First-principles data

(001) HfMoGe surface (Pnma), 12.4 Å thick film; LDA; E_vac − EF 4.55 eV
Rb2PdN2O4Cl2 (Cmce); r2SCAN+D3(BJ); computed largest energy gap near the Fermi level 1.899 eV; computed highest occupied to lowest unoccupied eigenvalue gap 1.899 eV
ScInLa2Se6 (Pm); PBEsol; directionally averaged hole effective mass (harmonic mean) 0.459 m_e
Cu2SnTe3 (Imm2), (010) surface, 12.9 Å film; r2SCAN; surface energy per unit area 0.30 J m⁻²
AuAlS2 (R-3m), neutral S vacancy defect (VS), 64-atom cell, μi = μi(pure element); MS1 (remark: doubtful: it includes the strain energy of another functional's geometry); formation energy E_f 2.00 eV
(110) inverse Heusler Fe2CoAl surface, 9.9 Å thick film; HSE06 (remark: doubtful); E_vac − EF 4.81 eV
MgPd2Ag6 (C2/m); r2SCAN-L (remark: doubtful: it includes the strain energy of another functional's geometry); ΔHf -0.15 eV atom⁻¹
(110) V2CrMn surface (Fm-3m), 8.1 Å thick film; PBEsol; E_vac − EF 4.85 eV
Hf2Mo3Si (P6_3/mmc), neutral Mo vacancy defect (VMo), 36-atom cell, μi = μi(pure element); HSE06 (remark: doubtful: it includes the strain energy of another functional's geometry); formation energy E_f 3.08 eV
Ga5AlN3P3 (Cm), neutral Ga vacancy (next to 4 P), 36-atom cell; HSE06; computed highest occupied to lowest unoccupied eigenvalue gap 0.000 eV
CrSi4P4 (P1), S dopant on a P site (SP) (site 1 of 4), 1 out of 16; r2SCAN (remark: doubtful: the average over energy may be far from the value at the Fermi level itself, and can even change the other way); spin polarization near the Fermi level -92.90 %
LiBi4Nb3O14 (C2/c), neutral Bi vacancy defect (VBi) (7-fold site), 44-atom supercell; PBEsol (remark: doubtful: the cell isn't fully relaxed); computed largest energy gap near the Fermi level 1.145 eV; computed highest occupied to lowest unoccupied eigenvalue gap 0.000 eV [expt.: undoped LiBi4Nb3O14 (C2/c): band gap = 3.0 eV]
(110) LaPt3Al2 surface (Cmcm), 6.3 Å thick film; PBEsol; DOS within ~0.2 eV of EF 0.608 states/eV per atom
Y6Sb5Se (C2/m), Si dopant on a Sb site (SiSb) (site 2 of 3), 1 out of 15; HSE06 (remark: doubtful: it includes the strain energy of another functional's geometry); substitution energy E_sub 1.10 eV
MgV2O4 (I4_1/amd), Sn dopant on a vanadium site (Sn_V), 1 out of 8; HSE12s (remark: not the ground state); net spin magnetization integrated over the cell 15 μB; largest on-site spin moment 2.240 μB
TiCoAs (Pnma); SevenNet-l3i5 (machine-learned potential); volume per atom 13.7 Å³/atom